DFT results

Formula  Symmetry  Theory  Remark  Result
Cs₂RbTbCl₆  #14  r2SCAN+rVV10 shifted to the HSE06 gap  4f levels left out  onset of direct absorption at 1 per μm 6.92 eV; calculated onset above band gap 0.14 eV; onset of direct absorption at 10 per μm 7.04 eV; direct absorption at 589 nm 0.00 per μm; efficiency of an ideal solar cell 0.5 μm thick by direct absorption 0.0 %
CuCrAsO₆  #102  r2SCAN+U shifted to the HSE06 gap  -  refractive index at 589 nm (across c) 2.89; refractive index at 589 nm (along c) 2.83
YIrF₇  #14  HSE  -  sizes of the largest moments within atomic spheres (Ir) 0.53 μB
KBa₄Sb₃O₁₂  #229  r²SCAN  -  electron density of states mass 0.42 m_e; effective density of conduction states at 300 K 6.8e+18 per cm³; distance to the next conduction band 2.43 eV; hole mass 2.4 m_e; hole density of states mass 7.6 m_e; effective density of valence states at 300 K 5.3e+20 per cm³
CuU₃O₁₀  #2  r2SCAN shifted to the HSE06 gap  -  refractive index at 589 nm (at 36° from b) 2.12; refractive index at 589 nm (at 54° from b) 2.15; refractive index at 589 nm (at 26° from c) 2.28
Ca3MgU2N6  C2/m  HSE  -  calculated least direct gap 2.30 eV
Cs₂TlSbO₄  #82  r2SCAN+rVV10  -  electron density of states mass 1.9 m_e; effective density of conduction states at 300 K 6.4e+19 per cm³; distance to the next conduction band 0.56 eV; hole mass 6.3 m_e; hole density of states mass 5.8 m_e; effective density of valence states at 300 K 3.5e+20 per cm³
Gd₃Mg₃CuAl₂  #189  r²SCAN  -  states at the Fermi level per eV per atom of its element (Gd 5d) 0.69; states at the Fermi level per eV per atom of its element (Gd 4f) 0.020; states at the Fermi level per eV per atom of its element (Cu 3d) 0.035; states at the Fermi level per eV per atom of its element (Al 3p) 0.40
La₄CoAu  #15  r²SCAN  elastically unstable  elastic constant (C46) 6.9 GPa
NiPd₂Au  #166  r²SCAN  -  colour CIELAB (L*) 84; colour CIELAB (a*) 0.00; colour CIELAB (b*) 1; colour CIELAB (C*) 1
Ag₃Bi₂SnTe₆  #12  r2SCAN+rVV10  -  band centre from the Fermi level (filled shells, Sn 5s) -6.53 eV; electrons per atom (filled shells, Sn 5p) 2.1; electrons per atom (filled shells, Te 5s) 1.8; band centre from the Fermi level (filled shells, Te 5s) -11.27 eV; electrons per atom (filled shells, Te 5p) 4.5; band centre from the Fermi level (filled shells, Te 5p) -2.85 eV
K₃SbSeS₃  #161  r2SCAN+rVV10  -  hole mass (in the ab plane) 2.9 m_e; hole mass (along c) 1.1 m_e
C13H8Br3NO  P-1  r2SCAN+rVV10  -  calculated band gap 2.20 eV
In₆SnCl₈  #148  r2SCAN+rVV10  -  nearest neighbours (In–Cl) 2.80 Å; nearest neighbours (Sn–Cl) 2.80 Å
NaY2TaO6  R3  r²SCAN  -  energy above hull 46 meV/atom; cohesive energy 6.78 eV/atom; density 5.84 g/cm³; formation energy with spin-orbit coupling -3.350 eV/atom
Sc2IrAl3  P63/mmc  r²SCAN  -  volume 17.0 Å³/atom